Relaxed structures from a DFT study of SiH2(NHtBu)2 adsorbed on bare Ta(110)

They can include metastable forms and reference structures, such as a clean host or a free molecule. Learned potentials proposed many of the starting structures, and made any amorphous part.

A slab (C8H22N2SiTa64), relaxed in r2SCAN+rVV10 with the first 32 atoms held:
97
Lattice="11.4097 0 0 -3.8032 10.7572 0 0 0 31" pbc="T T F"
Ta 0.951 1.345 5
Ta 3.803 1.345 5
Ta 6.656 1.345 5
Ta 9.508 1.345 5
Ta 0 4.034 5
Ta 2.852 4.034 5
Ta 5.705 4.034 5
Ta 8.557 4.034 5
Ta -0.951 6.723 5
Ta 1.902 6.723 5
Ta 4.754 6.723 5
Ta 7.606 6.723 5
Ta -1.902 9.412 5
Ta 0.951 9.412 5
Ta 3.803 9.412 5
Ta 6.656 9.412 5
Ta 0 0 7.329
Ta 2.852 0 7.329
Ta 5.705 0 7.329
Ta 8.557 0 7.329
Ta -0.951 2.689 7.329
Ta 1.902 2.689 7.329
Ta 4.754 2.689 7.329
Ta 7.606 2.689 7.329
Ta -1.902 5.379 7.329
Ta 0.951 5.379 7.329
Ta 3.803 5.379 7.329
Ta 6.656 5.379 7.329
Ta -2.852 8.068 7.329
Ta 0 8.068 7.329
Ta 2.852 8.068 7.329
Ta 5.705 8.068 7.329
Ta 0.957 1.339 9.641
Ta 3.803 1.344 9.644
Ta 9.508 1.345 9.642
Ta 6.65 1.351 9.642
Ta -0.022 4.003 9.601
Ta 8.549 4.037 9.642
Ta 1.902 6.723 9.628
Ta 7.607 6.723 9.648
Ta 3.826 9.443 9.601
Ta 6.664 9.41 9.641
Ta 2.85 4.047 9.68
Ta 5.706 4.036 9.654
Ta -0.94 6.721 9.674
Ta 4.744 6.726 9.674
Ta -1.902 9.411 9.654
Ta 0.954 9.399 9.68
Ta 2.833 0.002 11.88
Ta 5.695 0.008 11.876
Ta 11.372 0.032 11.887
Ta -0.939 2.701 11.904
Ta 1.911 2.681 11.876
Ta 4.773 2.687 11.879
Ta 7.644 2.658 11.887
Ta 0.922 5.32 11.878
Ta 6.671 5.354 11.887
Ta 9.497 5.389 11.867
Ta 2.883 8.126 11.878
Ta 5.716 8.059 11.867
Ta 8.543 8.093 11.886
Ta 4.743 10.746 11.904
Ta 3.848 5.362 12.177
Ta -0.044 8.084 12.179
H 0.914 5.409 13.774
Si 1.904 6.722 13.814
H 2.893 8.035 13.773
N 3.232 5.678 14.499
N 0.578 7.766 14.501
H 2.845 4.742 14.627
H 6.022 5.616 14.637
H 0.966 8.701 14.631
H -2.206 7.907 14.659
H -1.15 5.647 14.939
H 4.908 7.834 14.974
H 5.293 4.122 15.252
H -1.428 9.364 15.299
C 5.46 5.178 15.471
C -1.626 8.309 15.498
C 4.145 5.924 15.676
C -0.333 7.52 15.679
C -0.655 6.041 15.83
C 4.425 7.408 15.857
H 0.24 5.441 16.011
H 3.513 7.977 16.051
H 6.08 5.256 16.368
H -2.241 8.232 16.398
H -1.329 5.909 16.679
H 5.095 7.541 16.709
H 3.292 4.279 16.807
H 0.583 9.109 16.842
C 3.446 5.356 16.913
C 0.39 8.036 16.925
H 2.473 5.825 17.068
H 1.345 7.528 17.066
H 4.052 5.524 17.805
H -0.22 7.872 17.816

A slab (C8H22N2SiTa64), relaxed in r2SCAN+rVV10 with the first 32 atoms held:
97
Lattice="11.4097 0 0 -3.8032 10.7572 0 0 0 31" pbc="T T F"
Ta 0.951 1.345 5
Ta 3.803 1.345 5
Ta 6.656 1.345 5
Ta 9.508 1.345 5
Ta 0 4.034 5
Ta 2.852 4.034 5
Ta 5.705 4.034 5
Ta 8.557 4.034 5
Ta -0.951 6.723 5
Ta 1.902 6.723 5
Ta 4.754 6.723 5
Ta 7.606 6.723 5
Ta -1.902 9.412 5
Ta 0.951 9.412 5
Ta 3.803 9.412 5
Ta 6.656 9.412 5
Ta 0 0 7.329
Ta 2.852 0 7.329
Ta 5.705 0 7.329
Ta 8.557 0 7.329
Ta -0.951 2.689 7.329
Ta 1.902 2.689 7.329
Ta 4.754 2.689 7.329
Ta 7.606 2.689 7.329
Ta -1.902 5.379 7.329
Ta 0.951 5.379 7.329
Ta 3.803 5.379 7.329
Ta 6.656 5.379 7.329
Ta -2.852 8.068 7.329
Ta 0 8.068 7.329
Ta 2.852 8.068 7.329
Ta 5.705 8.068 7.329
Ta 0.953 1.343 9.635
Ta 3.801 1.342 9.636
Ta 6.651 1.343 9.642
Ta 9.51 1.347 9.642
Ta -0.003 4.028 9.642
Ta 2.843 4.015 9.628
Ta -0.95 6.725 9.647
Ta 4.77 6.709 9.646
Ta -1.901 9.413 9.637
Ta 6.67 9.427 9.629
Ta 5.698 4.035 9.678
Ta 8.558 4.037 9.654
Ta 1.914 6.716 9.658
Ta 7.606 6.734 9.67
Ta 0.951 9.412 9.653
Ta 3.813 9.402 9.661
Ta 2.841 0.003 11.887
Ta 5.69 0.026 11.894
Ta 8.568 0.003 11.883
Ta -0.912 2.649 11.888
Ta 1.912 2.693 11.894
Ta 4.748 2.667 11.88
Ta 7.62 2.672 11.859
Ta -1.863 5.356 11.881
Ta 0.958 5.364 11.87
Ta -2.841 8.07 11.876
Ta -0.026 8.071 11.89
Ta 2.816 8.087 11.915
Ta 7.601 10.753 11.893
Ta 3.802 5.359 11.968
Ta 5.691 8.076 11.959
Ta 6.729 5.361 12.155
H 5.888 7.95 13.832
H 3.971 5.251 13.861
Si 4.902 6.612 14.009
N 6.362 5.535 14.402
H 5.995 4.592 14.549
H 9.18 5.318 14.489
H 8.183 7.602 14.742
H 1.417 7.52 14.829
H 8.351 3.882 15.126
C 8.589 4.929 15.331
H 2.268 5.221 15.253
N 4.087 7.361 15.334
H 4.3 8.351 15.385
C 7.334 5.767 15.543
C 7.722 7.233 15.665
C 1.728 7.807 15.839
H 1.924 8.883 15.837
H 6.866 7.867 15.899
H 9.227 4.975 16.216
C 2.674 5.529 16.218
C 2.979 7.023 16.248
H 3.568 4.933 16.42
H 8.457 7.337 16.465
H 0.898 7.611 16.523
H 6.386 4.242 16.767
C 6.636 5.305 16.824
H 1.933 5.298 16.985
H 5.72 5.874 16.978
H 7.289 5.451 17.687
C 3.38 7.441 17.668
H 3.65 8.5 17.694
H 4.232 6.863 18.027
H 2.547 7.288 18.359

A slab (C8H22N2SiTa64), relaxed in r2SCAN+rVV10 with the first 32 atoms held:
97
Lattice="11.4097 0 0 -3.8032 10.7572 0 0 0 31" pbc="T T F"
Ta 0.951 1.345 5
Ta 3.803 1.345 5
Ta 6.656 1.345 5
Ta 9.508 1.345 5
Ta 0 4.034 5
Ta 2.852 4.034 5
Ta 5.705 4.034 5
Ta 8.557 4.034 5
Ta -0.951 6.723 5
Ta 1.902 6.723 5
Ta 4.754 6.723 5
Ta 7.606 6.723 5
Ta -1.902 9.412 5
Ta 0.951 9.412 5
Ta 3.803 9.412 5
Ta 6.656 9.412 5
Ta 0 0 7.329
Ta 2.852 0 7.329
Ta 5.705 0 7.329
Ta 8.557 0 7.329
Ta -0.951 2.689 7.329
Ta 1.902 2.689 7.329
Ta 4.754 2.689 7.329
Ta 7.606 2.689 7.329
Ta -1.902 5.379 7.329
Ta 0.951 5.379 7.329
Ta 3.803 5.379 7.329
Ta 6.656 5.379 7.329
Ta -2.852 8.068 7.329
Ta 0 8.068 7.329
Ta 2.852 8.068 7.329
Ta 5.705 8.068 7.329
Ta 0.95 1.339 9.625
Ta 3.807 1.342 9.645
Ta 6.648 1.346 9.648
Ta 9.507 1.348 9.636
Ta -0.004 4.023 9.631
Ta -0.951 6.73 9.648
Ta 1.904 6.711 9.639
Ta -1.893 9.419 9.613
Ta 0.962 9.411 9.634
Ta 2.851 4.032 9.65
Ta 5.703 4.036 9.68
Ta 8.549 4.038 9.662
Ta 4.751 6.723 9.698
Ta 7.604 6.726 9.653
Ta 3.816 9.411 9.661
Ta 6.652 9.408 9.657
Ta 1.887 2.691 11.841
Ta -2.78 8.047 11.84
Ta 5.663 0.02 11.891
Ta 11.396 0.005 11.858
Ta 8.539 0.05 11.898
Ta -0.927 2.663 11.888
Ta 4.803 2.658 11.899
Ta 7.647 2.656 11.907
Ta -1.841 5.346 11.908
Ta 0.91 5.384 11.87
Ta 0 8.097 11.9
Ta 2.816 8.069 11.87
Ta -0.953 10.724 11.877
Ta 6.752 5.348 12.031
Ta 3.672 5.362 12.038
Ta 5.645 8.152 12.056
H 7.192 7.129 12.801
Si 5.192 6.339 13.883
H 4.133 2.611 14.142
H 6.468 5.36 14.055
N 3.86 5.366 14.501
H 4.899 10.547 14.52
H 3.025 5.93 14.637
N 5.703 7.874 14.593
H 5.679 3.335 14.744
H 6.714 7.885 14.71
H 1.942 3.527 14.785
H 3.14 8.746 14.775
C 4.656 3.068 15.008
H 6.516 10.323 15.207
C 5.449 10.185 15.397
C 3.853 4.253 15.513
C 2.4 3.846 15.727
C 3.604 8.551 15.747
C 5.114 8.724 15.676
H 4.689 2.277 15.76
H 1.811 4.68 16.119
H 3.326 7.551 16.083
H 8.963 0.055 16.243
H 2.338 3.019 16.436
H 3.189 9.267 16.458
H 5.503 5.041 16.679
C 4.459 4.751 16.824
C 5.762 8.312 17.001
H 6.843 8.476 16.967
H 3.905 5.609 17.211
H 5.58 7.26 17.215
H 4.43 3.962 17.579
H 5.357 8.907 17.822

A slab (C8H22N2SiTa64), relaxed in r2SCAN+rVV10 with the first 32 atoms held:
97
Lattice="11.4097 0 0 -3.8032 10.7572 0 0 0 31" pbc="T T F"
Ta 0.951 1.345 5
Ta 3.803 1.345 5
Ta 6.656 1.345 5
Ta 9.508 1.345 5
Ta 0 4.034 5
Ta 2.852 4.034 5
Ta 5.705 4.034 5
Ta 8.557 4.034 5
Ta -0.951 6.723 5
Ta 1.902 6.723 5
Ta 4.754 6.723 5
Ta 7.606 6.723 5
Ta -1.902 9.412 5
Ta 0.951 9.412 5
Ta 3.803 9.412 5
Ta 6.656 9.412 5
Ta 0 0 7.329
Ta 2.852 0 7.329
Ta 5.705 0 7.329
Ta 8.557 0 7.329
Ta -0.951 2.689 7.329
Ta 1.902 2.689 7.329
Ta 4.754 2.689 7.329
Ta 7.606 2.689 7.329
Ta -1.902 5.379 7.329
Ta 0.951 5.379 7.329
Ta 3.803 5.379 7.329
Ta 6.656 5.379 7.329
Ta -2.852 8.068 7.329
Ta 0 8.068 7.329
Ta 2.852 8.068 7.329
Ta 5.705 8.068 7.329
Ta 0.951 1.344 9.633
Ta 3.799 1.345 9.642
Ta 6.67 1.344 9.641
Ta 9.519 1.358 9.619
Ta 0.007 4.029 9.627
Ta 2.852 4.029 9.644
Ta 8.569 4.027 9.635
Ta -0.944 6.716 9.632
Ta 7.612 6.721 9.648
Ta -1.907 9.414 9.645
Ta 0.941 9.402 9.639
Ta 5.708 4.033 9.654
Ta 1.906 6.719 9.669
Ta 4.755 6.728 9.674
Ta 3.79 9.404 9.693
Ta 6.654 9.417 9.654
Ta 2.821 0.03 11.888
Ta -0.945 2.687 11.882
Ta 1.895 2.693 11.883
Ta 4.733 2.671 11.878
Ta 7.621 2.664 11.885
Ta 3.865 5.339 11.88
Ta 6.727 5.347 11.884
Ta -1.885 5.365 11.88
Ta 0.959 5.37 11.905
Ta 5.782 8.031 11.892
Ta -2.835 8.054 11.894
Ta -0.023 8.075 11.869
Ta -3.778 10.744 11.892
Ta 1.918 10.735 11.896
Ta 8.605 0.032 11.956
Ta 2.79 8.027 12.148
H 1.235 7.035 13.012
H 4.911 10.194 13.831
Si 3.312 10.087 14.049
H 4.286 5.714 14.266
H 5.867 7.621 14.282
N 3.186 8.303 14.431
H 4.972 1.88 14.665
H 2.215 8.149 14.71
H 0.639 10.227 15.137
H 2.737 5.78 15.158
C 3.798 6.036 15.202
C 5.484 7.877 15.286
C 4.014 7.527 15.43
N 7.019 0.242 15.527
H 7.718 0.98 15.51
H 5.684 8.93 15.481
C 5.316 2.028 15.695
H 6.108 2.782 15.682
H 4.264 5.452 15.999
H 6.077 7.275 15.977
C 0.921 10.411 16.18
C 5.827 0.703 16.27
H 4.475 2.414 16.277
H 1.232 9.47 16.636
H 3.832 0.003 16.701
C 3.548 7.881 16.845
H 2.506 7.584 16.993
H 3.641 8.952 17.017
H 4.152 7.346 17.58
C 6.232 0.913 17.731
H 7.039 1.646 17.802
H 2.776 10.736 18.175
H 5.386 1.283 18.315

A slab (C8H22N2SiTa64), relaxed in r2SCAN+rVV10 with the first 32 atoms held:
97
Lattice="11.4097 0 0 -3.8032 10.7572 0 0 0 31" pbc="T T F"
Ta 0.951 1.345 5
Ta 3.803 1.345 5
Ta 6.656 1.345 5
Ta 9.508 1.345 5
Ta 0 4.034 5
Ta 2.852 4.034 5
Ta 5.705 4.034 5
Ta 8.557 4.034 5
Ta -0.951 6.723 5
Ta 1.902 6.723 5
Ta 4.754 6.723 5
Ta 7.606 6.723 5
Ta -1.902 9.412 5
Ta 0.951 9.412 5
Ta 3.803 9.412 5
Ta 6.656 9.412 5
Ta 0 0 7.329
Ta 2.852 0 7.329
Ta 5.705 0 7.329
Ta 8.557 0 7.329
Ta -0.951 2.689 7.329
Ta 1.902 2.689 7.329
Ta 4.754 2.689 7.329
Ta 7.606 2.689 7.329
Ta -1.902 5.379 7.329
Ta 0.951 5.379 7.329
Ta 3.803 5.379 7.329
Ta 6.656 5.379 7.329
Ta -2.852 8.068 7.329
Ta 0 8.068 7.329
Ta 2.852 8.068 7.329
Ta 5.705 8.068 7.329
Ta 6.652 1.349 9.642
Ta 9.51 1.351 9.64
Ta -0.01 4.03 9.646
Ta 5.702 4.042 9.643
Ta 8.551 4.034 9.642
Ta 7.602 6.729 9.636
Ta -1.907 9.406 9.625
Ta 3.808 9.411 9.64
Ta 6.655 9.415 9.624
Ta 0.958 1.349 9.659
Ta 3.799 1.342 9.655
Ta 2.853 4.036 9.691
Ta -0.954 6.723 9.655
Ta 1.909 6.73 9.655
Ta 4.754 6.714 9.661
Ta 0.956 9.409 9.654
Ta 5.727 8.059 11.85
Ta 7.598 10.755 11.849
Ta 8.581 0.017 11.885
Ta 4.742 2.672 11.9
Ta 7.624 2.664 11.897
Ta 10.406 2.743 11.883
Ta 6.673 5.359 11.875
Ta 9.425 5.405 11.919
Ta 0.802 5.473 11.929
Ta -2.86 8.089 11.884
Ta -0.05 8.128 11.915
Ta 2.836 8.067 11.909
Ta -0.922 10.723 11.886
Ta 1.985 10.714 11.878
Ta 1.912 2.652 12.035
Ta 3.889 5.385 12.081
H 3.341 1.633 12.927
Si 2.154 4.473 13.851
H 0.957 5.547 13.941
H 3.548 8.082 14.138
N 3.56 5.326 14.505
H 1.956 0.261 14.598
N 1.473 3.007 14.566
H 0.461 3.12 14.592
H 4.325 4.682 14.696
H 1.915 7.512 14.675
H 5.614 6.983 14.907
H 3.915 1.862 15.032
C 2.948 7.685 14.982
H 0.343 0.67 15.189
C 1.408 0.7 15.438
C 3.611 6.433 15.527
C 1.866 2.128 15.715
H 2.953 8.481 15.729
C 5.081 6.707 15.822
C 3.373 2.157 15.932
H 3.713 3.147 16.242
H 5.568 5.822 16.242
H 1.576 0.071 16.315
H 5.178 7.523 16.539
H 1.832 5.802 16.592
H 3.636 1.454 16.725
H 0.058 2.599 16.821
C 2.887 5.998 16.799
C 1.141 2.642 16.962
H 1.419 3.671 17.183
H 3.337 5.097 17.221
H 2.941 6.786 17.552
H 1.392 2.024 17.827

The free adsorbate (C8H22N2Si), relaxed in r2SCAN+rVV10:
33
C8H22N2Si
Si -0.031 -0.296 -1.66
H -0.788 -1.374 -2.344
H 0.798 0.463 -2.637
C -3.233 1.846 -0.441
C -2.156 0.828 -0.068
C -2.747 -0.579 -0.104
C -1.635 1.123 1.344
N -1.069 0.921 -1.05
H -4.06 1.819 0.271
H -2.821 2.859 -0.438
H -3.622 1.64 -1.439
H -1.997 -1.326 0.165
H -3.568 -0.657 0.61
H -3.129 -0.814 -1.099
H -2.445 1.096 2.077
H -1.175 2.113 1.383
H -0.885 0.384 1.628
H -0.786 1.875 -1.22
C 3.357 -1.254 -0.594
C 2.124 -0.8 0.196
C 2.162 0.717 0.367
C 2.119 -1.47 1.571
N 0.899 -1.183 -0.518
H 3.344 -2.337 -0.733
H 3.367 -0.786 -1.58
H 4.282 -0.99 -0.075
H 3.063 1.007 0.909
H 2.179 1.223 -0.601
H 1.293 1.068 0.925
H 2.067 -2.557 1.466
H 1.255 -1.143 2.15
H 3.027 -1.229 2.128
H 0.809 -2.188 -0.588

A slab (C8H22N2SiTa64), relaxed in rev-vdW-DF2 with the first 32 atoms held:
97
Lattice="11.4314 0 0 -3.8105 10.7776 0 0 0 31.0589" pbc="T T F"
Ta 0.953 1.348 5.009
Ta 3.81 1.348 5.009
Ta 6.669 1.348 5.009
Ta 9.526 1.348 5.009
Ta 0 4.042 5.009
Ta 2.857 4.042 5.009
Ta 5.716 4.042 5.009
Ta 8.573 4.042 5.009
Ta -0.953 6.736 5.009
Ta 1.906 6.736 5.009
Ta 4.763 6.736 5.009
Ta 7.621 6.736 5.009
Ta -1.906 9.43 5.009
Ta 0.953 9.43 5.009
Ta 3.81 9.43 5.009
Ta 6.669 9.43 5.009
Ta 0 0 7.343
Ta 2.857 0 7.343
Ta 5.716 0 7.343
Ta 8.573 0 7.343
Ta -0.953 2.694 7.343
Ta 1.906 2.694 7.343
Ta 4.763 2.694 7.343
Ta 7.621 2.694 7.343
Ta -1.906 5.389 7.343
Ta 0.953 5.389 7.343
Ta 3.81 5.389 7.343
Ta 6.669 5.389 7.343
Ta -2.857 8.083 7.343
Ta 0 8.083 7.343
Ta 2.857 8.083 7.343
Ta 5.716 8.083 7.343
Ta -0.021 4.013 9.621
Ta 3.831 9.46 9.621
Ta 0.958 1.342 9.66
Ta 3.81 1.347 9.664
Ta 9.526 1.347 9.658
Ta 6.663 1.352 9.66
Ta 5.713 4.045 9.676
Ta 8.566 4.044 9.659
Ta 2.854 4.058 9.7
Ta -0.939 6.734 9.694
Ta 1.905 6.736 9.654
Ta 4.75 6.738 9.693
Ta 7.621 6.736 9.664
Ta -1.903 9.427 9.677
Ta 0.956 9.414 9.7
Ta 6.676 9.428 9.659
Ta 2.843 0.002 11.904
Ta 5.708 0.002 11.895
Ta 11.401 0.026 11.902
Ta -0.945 2.702 11.921
Ta 1.913 2.693 11.895
Ta 4.778 2.692 11.903
Ta 7.652 2.668 11.902
Ta 0.919 5.329 11.909
Ta -1.91 5.398 11.887
Ta 6.683 5.369 11.904
Ta 2.891 8.143 11.908
Ta 5.72 8.073 11.887
Ta 8.559 8.102 11.905
Ta 4.755 10.77 11.921
Ta 3.861 5.372 12.183
Ta -0.05 8.099 12.183
H 0.905 5.418 13.818
H 2.909 8.054 13.818
Si 1.906 6.736 13.852
N 3.241 5.675 14.53
N 0.572 7.796 14.532
H 0.969 8.74 14.648
H 2.842 4.732 14.65
H 6.026 5.463 14.675
H -2.22 7.938 14.673
H -1.155 5.673 14.996
H 5.018 7.763 14.952
H 5.217 4.021 15.342
H -1.452 9.413 15.315
C 5.439 5.083 15.53
C -1.644 8.349 15.521
C 4.159 5.904 15.71
C -0.342 7.567 15.716
C -0.662 6.085 15.89
C 4.518 7.38 15.857
H 3.633 8.007 16.045
H 0.24 5.485 16.087
H 6.068 5.156 16.431
H -2.271 8.274 16.423
H -1.345 5.961 16.745
H 5.209 7.502 16.705
H 3.207 4.326 16.88
H 0.562 9.194 16.855
C 3.426 5.403 16.964
C 0.377 8.113 16.958
H 2.477 5.935 17.111
H 1.344 7.614 17.113
H 4.047 5.553 17.86
H -0.236 7.96 17.858

A slab (C8H22N2SiTa64), relaxed in vdW-DF2 with the first 32 atoms held:
97
Lattice="11.7143 0 0 -3.9048 11.0444 0 0 0 31.8277" pbc="T T F"
Ta 0.976 1.381 5.133
Ta 3.905 1.381 5.133
Ta 6.834 1.381 5.133
Ta 9.762 1.381 5.133
Ta 0 4.142 5.133
Ta 2.928 4.142 5.133
Ta 5.857 4.142 5.133
Ta 8.786 4.142 5.133
Ta -0.976 6.902 5.133
Ta 1.953 6.902 5.133
Ta 4.881 6.902 5.133
Ta 7.809 6.902 5.133
Ta -1.953 9.663 5.133
Ta 0.976 9.663 5.133
Ta 3.905 9.663 5.133
Ta 6.834 9.663 5.133
Ta 0 0 7.525
Ta 2.928 0 7.525
Ta 5.857 0 7.525
Ta 8.786 0 7.525
Ta -0.976 2.761 7.525
Ta 1.953 2.761 7.525
Ta 4.881 2.761 7.525
Ta 7.809 2.761 7.525
Ta -1.953 5.523 7.525
Ta 0.976 5.523 7.525
Ta 3.905 5.523 7.525
Ta 6.834 5.523 7.525
Ta -2.928 8.283 7.525
Ta 0 8.283 7.525
Ta 2.928 8.283 7.525
Ta 5.857 8.283 7.525
Ta 0.979 1.375 9.896
Ta 3.905 1.38 9.902
Ta 6.83 1.386 9.896
Ta 9.762 1.381 9.895
Ta -0.018 4.116 9.865
Ta 5.852 4.146 9.911
Ta 8.779 4.141 9.894
Ta 2.923 4.16 9.939
Ta -0.96 6.9 9.934
Ta 1.952 6.903 9.896
Ta 4.864 6.905 9.934
Ta 7.81 6.903 9.899
Ta 0.982 9.646 9.939
Ta -1.947 9.66 9.912
Ta 3.922 9.69 9.865
Ta 6.84 9.664 9.894
Ta 2.917 -0.001 12.19
Ta 5.855 0.002 12.179
Ta 11.685 0.024 12.188
Ta 7.839 2.737 12.188
Ta -0.967 2.77 12.204
Ta 1.954 2.76 12.179
Ta 4.893 2.763 12.189
Ta 0.945 5.47 12.224
Ta 6.845 5.506 12.184
Ta 9.757 5.524 12.17
Ta 2.96 8.335 12.223
Ta 5.862 8.281 12.17
Ta 8.774 8.299 12.185
Ta 4.872 11.035 12.204
Ta 3.964 5.491 12.449
Ta -0.059 8.315 12.449
H 0.947 5.605 14.162
Si 1.953 6.904 14.231
H 2.959 8.203 14.161
N 3.269 5.838 14.948
N 0.638 7.969 14.95
H 2.877 4.901 15.058
H 6.067 5.595 15.148
H -2.165 8.162 15.148
H 1.028 8.908 15.055
H -1.123 5.854 15.485
H 5.068 7.929 15.453
H 5.247 4.171 15.801
H -1.373 9.611 15.78
C 5.474 5.224 15.987
C -1.579 8.557 15.981
C 4.183 6.055 16.163
C -0.272 7.753 16.167
C 4.548 7.543 16.332
C -0.609 6.262 16.357
H 0.284 5.658 16.538
H 3.666 8.165 16.506
H 6.087 5.29 16.891
H -2.19 8.492 16.886
H -1.269 6.152 17.221
H 5.211 7.652 17.194
H 3.207 4.47 17.315
H 0.668 9.375 17.297
C 3.432 5.536 17.416
C 0.47 8.305 17.412
H 2.493 6.068 17.568
H 1.423 7.799 17.567
H 4.046 5.667 18.31
H -0.138 8.171 18.309

A slab (C8H22N2SiTa64), relaxed in rev-vdW-DF2 with the first 32 atoms held:
97
Lattice="11.4314 0 0 -3.8105 10.7776 0 0 0 31.0589" pbc="T T F"
Ta 0.953 1.348 5.009
Ta 3.81 1.348 5.009
Ta 6.669 1.348 5.009
Ta 9.526 1.348 5.009
Ta 0 4.042 5.009
Ta 2.857 4.042 5.009
Ta 5.716 4.042 5.009
Ta 8.573 4.042 5.009
Ta -0.953 6.736 5.009
Ta 1.906 6.736 5.009
Ta 4.763 6.736 5.009
Ta 7.621 6.736 5.009
Ta -1.906 9.43 5.009
Ta 0.953 9.43 5.009
Ta 3.81 9.43 5.009
Ta 6.669 9.43 5.009
Ta 0 0 7.343
Ta 2.857 0 7.343
Ta 5.716 0 7.343
Ta 8.573 0 7.343
Ta -0.953 2.694 7.343
Ta 1.906 2.694 7.343
Ta 4.763 2.694 7.343
Ta 7.621 2.694 7.343
Ta -1.906 5.389 7.343
Ta 0.953 5.389 7.343
Ta 3.81 5.389 7.343
Ta 6.669 5.389 7.343
Ta -2.857 8.083 7.343
Ta 0 8.083 7.343
Ta 2.857 8.083 7.343
Ta 5.716 8.083 7.343
Ta 9.536 1.357 9.639
Ta 0.007 4.038 9.645
Ta 0.952 1.347 9.654
Ta 3.809 1.345 9.663
Ta 6.683 1.345 9.662
Ta 2.857 4.038 9.664
Ta 5.72 4.042 9.671
Ta 8.584 4.034 9.655
Ta -0.947 6.73 9.653
Ta 1.909 6.735 9.688
Ta 4.76 6.747 9.69
Ta 7.623 6.735 9.669
Ta -1.911 9.429 9.665
Ta 0.944 9.419 9.657
Ta 3.796 9.424 9.709
Ta 6.662 9.436 9.674
Ta 2.829 0.024 11.906
Ta -0.948 2.693 11.897
Ta 1.897 2.699 11.901
Ta 4.748 2.675 11.894
Ta 7.631 2.67 11.906
Ta -1.89 5.378 11.899
Ta 0.967 5.381 11.923
Ta 3.864 5.358 11.889
Ta 6.731 5.357 11.904
Ta 5.778 8.047 11.907
Ta -2.844 8.072 11.911
Ta -0.018 8.092 11.892
Ta -3.792 10.77 11.908
Ta 1.907 10.758 11.919
Ta 8.616 0.021 11.981
Ta 2.812 8.05 12.176
H 1.247 7.053 13.04
H 4.882 10.302 13.909
Si 3.283 10.151 14.094
H 5.845 7.628 14.317
H 4.202 5.738 14.356
N 3.172 8.352 14.483
H 4.937 1.966 14.668
H 2.191 8.186 14.752
H 0.575 10.31 15.1
H 2.688 5.844 15.315
C 3.761 6.09 15.312
C 5.479 7.913 15.329
C 4.002 7.589 15.499
H 5.7 8.976 15.496
N 6.96 0.301 15.575
H 7.675 1.037 15.589
C 5.251 2.096 15.719
H 6.049 2.856 15.744
H 6.079 7.317 16.033
H 4.254 5.515 16.111
C 0.829 10.486 16.16
C 5.746 0.758 16.292
H 4.385 2.478 16.283
H 1.125 9.532 16.62
H 3.724 0.057 16.661
C 3.555 7.986 16.914
H 2.498 7.722 17.078
H 3.68 9.065 17.067
H 4.153 7.444 17.661
C 6.111 0.952 17.773
H 6.923 1.688 17.876
H 6.446 0.005 18.221
H 5.243 1.32 18.342

A slab (C8H22N2SiTa64), relaxed in vdW-DF2 with the first 32 atoms held:
97
Lattice="11.7143 0 0 -3.9048 11.0444 0 0 0 31.8277" pbc="T T F"
Ta 0.976 1.381 5.133
Ta 3.905 1.381 5.133
Ta 6.834 1.381 5.133
Ta 9.762 1.381 5.133
Ta 0 4.142 5.133
Ta 2.928 4.142 5.133
Ta 5.857 4.142 5.133
Ta 8.786 4.142 5.133
Ta -0.976 6.902 5.133
Ta 1.953 6.902 5.133
Ta 4.881 6.902 5.133
Ta 7.809 6.902 5.133
Ta -1.953 9.663 5.133
Ta 0.976 9.663 5.133
Ta 3.905 9.663 5.133
Ta 6.834 9.663 5.133
Ta 0 0 7.525
Ta 2.928 0 7.525
Ta 5.857 0 7.525
Ta 8.786 0 7.525
Ta -0.976 2.761 7.525
Ta 1.953 2.761 7.525
Ta 4.881 2.761 7.525
Ta 7.809 2.761 7.525
Ta -1.953 5.523 7.525
Ta 0.976 5.523 7.525
Ta 3.905 5.523 7.525
Ta 6.834 5.523 7.525
Ta -2.928 8.283 7.525
Ta 0 8.283 7.525
Ta 2.928 8.283 7.525
Ta 5.857 8.283 7.525
Ta 0.977 1.38 9.894
Ta 3.905 1.377 9.899
Ta 6.85 1.378 9.901
Ta 9.77 1.388 9.885
Ta 0.008 4.138 9.886
Ta 2.927 4.138 9.902
Ta 5.863 4.141 9.909
Ta 8.799 4.136 9.889
Ta -0.97 6.898 9.89
Ta 1.955 6.904 9.925
Ta 4.877 6.915 9.916
Ta 7.813 6.904 9.906
Ta -1.957 9.663 9.906
Ta 0.969 9.652 9.895
Ta 6.825 9.672 9.91
Ta 3.886 9.662 9.961
Ta 0.013 0 12.191
Ta 2.912 0.021 12.194
Ta 4.868 2.736 12.176
Ta 7.826 2.749 12.182
Ta -0.966 2.757 12.184
Ta 1.945 2.768 12.193
Ta -1.941 5.514 12.185
Ta 0.998 5.518 12.213
Ta 3.958 5.498 12.159
Ta 6.894 5.499 12.193
Ta 5.912 8.245 12.167
Ta -2.915 8.277 12.201
Ta -0.02 8.292 12.177
Ta 1.958 11.03 12.229
Ta 8.822 0.025 12.298
Ta 2.875 8.251 12.479
H 1.268 7.234 13.332
H 4.866 10.616 14.29
Si 3.297 10.491 14.501
H 4.14 6.038 14.855
H 5.855 7.967 14.897
N 3.165 8.675 14.894
H 2.179 8.509 15.116
H 5.294 2.328 15.151
H 0.545 10.986 15.601
H 2.643 6.156 15.8
C 3.71 6.394 15.798
C 5.452 8.227 15.884
N 7.151 0.406 15.983
C 3.951 7.908 15.983
H 7.963 1.018 16.052
H 5.66 9.281 16.074
C 5.638 2.4 16.186
H 6.511 3.061 16.204
C 4.769 0.068 16.64
H 4.189 5.834 16.606
H 6.003 7.632 16.616
C 5.999 0.997 16.741
H 4.841 2.865 16.775
H 1.075 10.127 17.063
H 3.93 0.5 17.19
C 3.424 8.32 17.381
H 2.353 8.109 17.47
H 3.587 9.381 17.56
C 6.427 1.139 18.225
H 3.942 7.747 18.154
H 7.319 1.767 18.306
H 6.656 0.164 18.66
H 5.631 1.603 18.813
